Computed values

r2SCAN run on SrAl₃(BO₃)₄ (No. 155) finished: depth of the opposite-spin valence-band top below the VBM = 0.04 eV